[transition-state theory on HSE06-D3(BJ)//r²SCAN+rVV10] amorphous SiO2 with 4.1 OH per nm², tricarbonyl(2,3-dimethylbutadiene)ruthenium adsorbed on a full inhibitor layer of butylphosphonic acid (bound by BuPO3H2 + OH* → PC4H10O3* + H2O; 3.4 per nm²), 1.45 nm² cell (remark: not checked against measurements; one patch of a glass that a learned potential made; the slab has a lower form; with estimated vibrations): lg(k_des/s⁻¹), molecular desorption, T = 150 °C = 12.0